Computed values

Task: estimate the r2SCAN-D4/SMD//B3LYP-D4 result for the reaction of aqueous OH⁻ with SiH2(SiH3)-F (a cluster model of Si after halogen etching) that breaks the Si-F bond (microsolvated by 3 extra waters, 1 mol/L etchant, associative route) (remark: this method missed its lab check; the change with temperature is unreliable; rough, as its top isn't a saddle).
Answer: log10 of the reaction rate per bond in 1/s from the Eyring equation at 80 °C with 1 M etchant 6.7

Task: estimate the PBE0-D3(BJ)/SMD//B3LYP-D4 result for the aqueous cleavage of the Ge-H bond of GeH(GeH3)2-H (a cluster model of germanium) by HF (4 further explicit waters, etchant at 1 mol/L, direct path with no adduct) (remark: this method missed its lab check; the change with temperature is unreliable; ωB97M-V's barriers for Ge and SiGe are far above those from measured etch rates).
Answer: log10 of the reaction rate per bond in 1/s from the Eyring equation at 80 °C with 1 M etchant -9.2

Task: estimate the r2SCAN-D4/SMD//B3LYP-D4 result for the SiON wet-etch step in which OH⁻ cleaves the Si-O bond of the model cluster Si(NH2)3-OSiH3 in water (microsolvated by 3 extra waters, 1 mol/L etchant, associative route) (remark: this method missed its lab check; the change with temperature is unreliable).
Answer: log10 of the reaction rate per bond in 1/s from the Eyring equation at 80 °C with 1 M etchant 2.2

Q: What does ωB97M-V/C-PCM//B3LYP-D4 give for Ge–Si bond cleavage in GeH2(SiH3)-SiH3 (SiGe cluster model) by two HF molecules in aqueous solution (explicit solvation by 3 extra waters, 1 molar etchant in preassociated form, direct channel, not via an adduct) (remark: this method missed its lab check; the change with temperature is unreliable; ωB97M-V's barriers for Ge and SiGe are far above those from measured etch rates)?
A: The log10 of the reaction rate per bond in 1/s from the Eyring equation at 80 °C with the preassociated etchant complex at 1 M is -17.5.

Q: What does ωB97M-V/C-PCM//B3LYP-D4 give for the aqueous cleavage of the Si-N bond of Si(OSiH3)3-NHSiH3 (a cluster model of silicon oxynitride) by H3PO4 (3 further explicit waters, etchant at 1 mol/L, associative path) (remark: this method missed its lab check; the change with temperature is unreliable; ωB97M-V's Si-N barriers are far below those from measured etch rates)?
A: The log10 of the reaction rate per bond in 1/s from the Eyring equation at 80 °C with 1 M etchant is 2.0 and the log10 of the reaction rate per bond in 1/s from the Eyring equation at 160 °C with 1 M etchant is 1.9.

Q: What does ωB97M-V/C-PCM//B3LYP-D4 give for the aqueous cleavage of the Si-O bond of Si(OH)3-OH by H2SO4 (3 further explicit waters, etchant at 1 mol/L, its parts already together, associative path) (remark: this method missed its lab check; the change with temperature is unreliable)?
A: The log10 of the reaction rate per bond in 1/s from the Eyring equation at 80 °C with the preassociated etchant complex at 1 M is 4.7 and the log10 of the reaction rate per bond in 1/s from the Eyring equation at 160 °C with the preassociated etchant complex at 1 M is 4.4.

Q: What does LC-ωPBE-D3(BJ)/SMD//B3LYP-D4 give for the aqueous cleavage of the Si-H bond of Si-H at a corner of a ten-atom cage cut from silicon and capped with H, as on a (111) face (a cluster model of silicon) by HF (direct mechanism with no adduct intermediate, 3 additional explicit waters, etchant concentration 1 mol/L) (remark: this method missed its lab check; the change with temperature is unreliable)?
A: The log10 of the reaction rate per bond in 1/s from the Eyring equation at 80 °C with 1 M etchant is -8.6.

Task: estimate the r2SCAN-D4/SMD//B3LYP-D4 result for the cleavage of the Si–O bond by aqueous OH⁻ in the Si(OSiH3)(OH)F-OSiH3 cluster model of SiO2 (microsolvated by 3 extra waters, 1 mol/L etchant, associative route) (remark: this method missed its lab check; the change with temperature is unreliable).
Answer: log10 of the reaction rate per bond in 1/s from the Eyring equation at 80 °C with 1 M etchant 4.7

Q: What does r2SCAN-D4/SMD//B3LYP-D4 give for the cleavage of the Si–O bond by aqueous OH⁻ in the Si(OH)2F-OSiH3 cluster model of SiO2 (microsolvated by 2 extra waters, 1 mol/L etchant, associative route) (remark: this method missed its lab check; the change with temperature is unreliable)?
A: The log10 of the reaction rate per bond in 1/s from the Eyring equation at 80 °C with 1 M etchant is 4.8.

Q: What does LC-ωPBE-D3(BJ)/SMD//B3LYP-D4 give for Si-Ge bond oxidation by HO2⁻(aq) (Si(OSiH3)2(GeH3)-GeH3 cluster, model for SiGe under native oxide) (3 additional explicit water molecules, 1 M etchant, stepwise oxidation) (remark: this method missed its lab check; the change with temperature is unreliable; rough, as its top isn't a saddle; ωB97M-V's barriers for Ge and SiGe are far above those from measured etch rates)?
A: The log10 of the reaction rate per bond in 1/s from the Eyring equation at 80 °C with 1 M etchant is 6.0.

Q: What does DLPNO-CCSD(T)/CBS//B3LYP-D4 plus ωB97M-V/SMD solvation give for the cleavage of the Ge–Si bond by aqueous F⁻ in the Ge(SiH3)(OH)2-SiH3 cluster model of SiGe (microsolvated by 2 extra waters, 1 mol/L etchant, associative route) (remark: this method missed its lab check; the change with temperature is unreliable; ωB97M-V's barriers for Ge and SiGe are far above those from measured etch rates)?
A: The log10 of the reaction rate per bond in 1/s from the Eyring equation at 80 °C with 1 M etchant is -5.6.

Q: What does LC-ωPBE-D3(BJ)/SMD//B3LYP-D4 give for aqueous Si-C scission with HF as the etching species (Si(NH2)3-CH2SiH3 cluster for SiCN) (microsolvated by 3 extra waters, 1 mol/L etchant, associative route) (remark: this method missed its lab check; the change with temperature is unreliable; probably overstates the barrier, as another protonated group would leave first)?
A: The log10 of the reaction rate per bond in 1/s from the Eyring equation at 80 °C with 1 M etchant is -7.8.

Task: estimate the ωB97M-V/C-PCM//B3LYP-D4 result for the aqueous cleavage of the Si-N bond of SiH2(NH2)-NHSiH3 (a cluster model of hydrogen-rich nitride or polysilazane) by F⁻ (microsolvated by 3 extra waters, 1 mol/L etchant, associative route) (remark: this method missed its lab check; the change with temperature is unreliable; ωB97M-V's Si-N barriers are far below those from measured etch rates).
Answer: log10 of the reaction rate per bond in 1/s from the Eyring equation at 80 °C with 1 M etchant 1.3

Task: estimate the ωB97M-V/C-PCM//B3LYP-D4 result for the cleavage of the Si–O bond in the Sn silicate model cluster Si(OH)3-OSn(OH)3 by aqueous HF (microsolvated by 3 extra waters, 1 mol/L etchant, associative route) (remark: this method missed its lab check; the change with temperature is unreliable; the metal has fewer neighbors than in many solids, so may react far more easily than its film; the metal may hold too few waters; forms with a further bridge, which can be much lower, were left out).
Answer: log10 of the reaction rate per bond in 1/s from the Eyring equation at 80 °C with 1 M etchant 4.7

Q: What does PBE0-D3(BJ)/SMD//B3LYP-D4 give for the cleavage of the Ga–O bond by aqueous HF2⁻ in the Ga(OH)F(H2O)-OGa(OH)2(H2O) cluster model of Ga2O3 (3 additional explicit waters, etchant concentration 1 mol/L, via initial coordination of the entering group to the metal) (remark: this method missed its lab check; the change with temperature is unreliable; the metal has fewer neighbors than in many solids, so may react far more easily than its film; the metal may hold too few waters; ωB97M-V's barriers on metals are below measured ones; forms with a further bridge, which can be much lower, were left out)?
A: The log10 of the reaction rate per bond in 1/s from the Eyring equation at 80 °C with 1 M etchant is 8.0.

Q: What does r2SCAN-D4/SMD//B3LYP-D4 give for the aqueous cleavage of the Si-F bond of Si(OH)3-F by HO2⁻ (keeping its O-O bond) (3 further explicit waters, etchant at 1 mol/L, associative path) (remark: this method missed its lab check; the change with temperature is unreliable)?
A: The log10 of the reaction rate per bond in 1/s from the Eyring equation at 80 °C with 1 M etchant is 8.0.

Q: What does LC-ωPBE-D3(BJ)/SMD//B3LYP-D4 give for neutral hydrolysis of the Sn–N bond of Sn(OH)3-NHSn(OH)3 (a model cluster for the oxidized tin nitride surface) in water (3 extra explicit H2O, pure water, hydrolysis reaction) (remark: this method missed its lab check; the change with temperature is unreliable; the metal has fewer neighbors than in many solids, so may react far more easily than its film; the metal may hold too few waters; ωB97M-V's barriers on metals are below measured ones; forms with a further bridge, which can be much lower, were left out)?
A: The log10 of the reaction rate per bond in 1/s from the Eyring equation for pure water at 80 °C is 5.0 and the log10 of the reaction rate per bond in 1/s from the Eyring equation for pure water at 160 °C is 6.6.

Task: estimate the ωB97M-V/C-PCM//B3LYP-D4 result for the cleavage of the Si–O bond by aqueous OH⁻ in the Si(OH)3-OSiH3 cluster model of SiO2 (microsolvated by 3 extra waters, 1 mol/L etchant, associative route) (remark: this method missed its lab check; the change with temperature is unreliable).
Answer: log10 of the reaction rate per bond in 1/s from the Eyring equation at 80 °C with 1 M etchant 5.0

Q: What does ωB97M-V/C-PCM//B3LYP-D4 give for the aqueous cleavage of the Hf-O bond of Hf(OH)3-OY(OH)2(H2O) (a cluster model of doped or mixed HfO2) by HCl (with 3 extra waters treated explicitly, 1 mol L⁻¹ preassembled etchant, metal first coordinates the incoming group) (remark: this method missed its lab check; the change with temperature is unreliable; the metal has fewer neighbors than in many solids, so may react far more easily than its film; the metal may hold too few waters; ωB97M-V's barriers on metals are below measured ones; forms with a further bridge, which can be much lower, were left out)?
A: The log10 of the reaction rate per bond in 1/s from the Eyring equation at 80 °C with the preassociated etchant complex at 1 M is -0.3.

Q: What does LC-ωPBE-D3(BJ)/SMD//B3LYP-D4 give for the aqueous oxidation of the Si-Ge bond of SiH(GeH3)(SiH3)-GeH3 (a cluster model of SiGe) by HO2⁻ (3 further explicit waters, etchant at 1 mol/L, multistep oxidation) (remark: this method missed its lab check; the change with temperature is unreliable; ωB97M-V's barriers for Ge and SiGe are far above those from measured etch rates)?
A: The log10 of the reaction rate per bond in 1/s from the Eyring equation at 80 °C with 1 M etchant is 0.0.

Q: What does ωB97M-V/C-PCM//B3LYP-D4 give for the aqueous cleavage of the Ga-O bond of Ga(OH)2(H2O)-OGa(OH)2(H2O) (a cluster model of Ga2O3) by two HF (3 further explicit waters, etchant at 1 mol/L, its parts already together, a path on which the metal first binds the new group) (remark: this method missed its lab check; the change with temperature is unreliable; the metal has fewer neighbors than in many solids, so may react far more easily than its film; the metal may hold too few waters; ωB97M-V's barriers on metals are below measured ones; forms with a further bridge, which can be much lower, were left out)?
A: The log10 of the reaction rate per bond in 1/s from the Eyring equation at 80 °C with the preassociated etchant complex at 1 M is 4.6.

Task: estimate the PBE0-D3(BJ)/SMD//B3LYP-D4 result for the aqueous cleavage of the Ge-H bond of GeH(GeH3)2-H (a cluster model of germanium) by water (helped by HF) (direct mechanism with no adduct intermediate, 3 additional explicit waters, etchant concentration 1 mol/L) (remark: this method missed its lab check; the change with temperature is unreliable; ωB97M-V's barriers for Ge and SiGe are far above those from measured etch rates).
Answer: log10 of the reaction rate per bond in 1/s from the Eyring equation at 80 °C with 1 M etchant -11.1

Q: What does PBE0-D3(BJ)/SMD//B3LYP-D4 give for the aqueous oxidation of the Si-Si bond of Si(OH)F-Si on an edge of a ten-atom cage cut from silicon and capped with H, as on a (100) face (a cluster model of silicon) by HO2⁻ (3 further explicit waters, etchant at 1 mol/L, multistep oxidation) (remark: this method missed its lab check; the change with temperature is unreliable; rough, as its top isn't a saddle)?
A: The log10 of the reaction rate per bond in 1/s from the Eyring equation at 80 °C with 1 M etchant is 5.9.

Task: estimate the r2SCAN-D4/SMD//B3LYP-D4 result for cleavage of the Si–O bond in Si(CH3)2(OH)-OH, a molecular model of low-k organosilicate glass, by aqueous HF (microsolvated by 3 extra waters, 1 mol/L etchant, associative route) (remark: this method missed its lab check; the change with temperature is unreliable).
Answer: log10 of the reaction rate per bond in 1/s from the Eyring equation at 80 °C with 1 M etchant -0.1

Task: estimate the PBE0-D3(BJ)/SMD//B3LYP-D4 result for aqueous-phase Si–F cleavage through NH3 attack on a Si(SiH3)3–F cluster representing silicon after halogen etching (microsolvated by 3 extra waters, 1 mol/L etchant, associative route) (remark: this method missed its lab check; the change with temperature is unreliable).
Answer: log10 of the reaction rate per bond in 1/s from the Eyring equation at 80 °C with 1 M etchant 0.0

Task: estimate the ωB97M-V/C-PCM//B3LYP-D4 result for the aqueous cleavage of the Si-O bond of Si(OSiH3)2(CH3)-OSiH3 (a cluster model of a low-k organosilicate) by water (helped by F⁻) (microsolvated by 3 extra waters, 1 mol/L etchant, associative route) (remark: this method missed its lab check; the change with temperature is unreliable).
Answer: log10 of the reaction rate per bond in 1/s from the Eyring equation at 80 °C with 1 M etchant -3.2

Task: estimate the ωB97M-V/C-PCM//B3LYP-D4 result for cleavage of the Si–O bond in Si(CH3)(OH)2-OH, a molecular model of low-k organosilicate glass, by aqueous HF (microsolvated by 3 extra waters, 1 mol/L etchant, associative route) (remark: this method missed its lab check; the change with temperature is unreliable).
Answer: log10 of the reaction rate per bond in 1/s from the Eyring equation at 80 °C with 1 M etchant 0.1

Task: estimate the PBE0-D3(BJ)/SMD//B3LYP-D4 result for the Si–Si cleavage step involving two HF molecules in aqueous silicon etching (cluster model SiH(SiH3)2-SiH3) (with 3 extra water molecules treated explicitly, 1 mol L⁻¹ preassembled etchant, via an associative pathway) (remark: this method missed its lab check; the change with temperature is unreliable).
Answer: log10 of the reaction rate per bond in 1/s from the Eyring equation at 80 °C with the preassociated etchant complex at 1 M -9.2

Q: What does ωB97M-V/C-PCM//B3LYP-D4 give for neutral Ge–Si bond hydrolysis in Ge(OH)2F–SiH3 (SiGe cluster model) in water (associative reaction in pure water with 3 more waters included explicitly) (remark: this method missed its lab check; the change with temperature is unreliable; ωB97M-V's barriers for Ge and SiGe are far above those from measured etch rates)?
A: The log10 of the reaction rate per bond in 1/s from the Eyring equation for pure water at 80 °C is -18.2 and the log10 of the reaction rate per bond in 1/s from the Eyring equation for pure water at 160 °C is -14.1.

Q: What does PBE0-D3(BJ)/SMD//B3LYP-D4 give for H3O⁺-mediated hydrolysis of the Si–C bond of the SiC or SiCO model cluster Si(CH2SiH3)(OH)2-CH2SiH3 in water (direct mechanism with no adduct intermediate, 3 additional explicit waters, etchant concentration 1 mol/L) (remark: this method missed its lab check; the change with temperature is unreliable; a lower path may exist; probably too high, as the hydronium must stay beside the bond)?
A: The log10 of the reaction rate per bond in 1/s from the Eyring equation at 80 °C with 1 M etchant is -10.9 and the log10 of the reaction rate per bond in 1/s from the Eyring equation at 160 °C with 1 M etchant is -8.3.

Task: estimate the LC-ωPBE-D3(BJ)/SMD//B3LYP-D4 result for the aqueous cleavage of the Si-O bond of Si(CH(CH3)2)(OH)2-OSiH3 (a cluster model of a low-k film or a silane's monolayer) by acid hydrolysis with H3O⁺ (3 further explicit waters, etchant at 1 mol/L, associative path) (remark: this method missed its lab check; the change with temperature is unreliable; probably too high, as the hydronium must stay beside the bond).
Answer: log10 of the reaction rate per bond in 1/s from the Eyring equation at 80 °C with 1 M etchant -3.2 and log10 of the reaction rate per bond in 1/s from the Eyring equation at 160 °C with 1 M etchant -2.1

Q: What does LC-ωPBE-D3(BJ)/SMD//B3LYP-D4 give for the aqueous cleavage of the Si-N bond of SiH-NH at a corner of the cage Si4(NH)6, whose other corners bear H (a cluster model of silicon nitride) by water (helped by H3PO4) (3 further explicit waters, etchant at 1 mol/L, associative path) (remark: this method missed its lab check; the change with temperature is unreliable; rough, as its top isn't a saddle; ωB97M-V's Si-N barriers are far below those from measured etch rates)?
A: The log10 of the reaction rate per bond in 1/s from the Eyring equation at 80 °C with 1 M etchant is 10.8 and the log10 of the reaction rate per bond in 1/s from the Eyring equation at 160 °C with 1 M etchant is 10.3.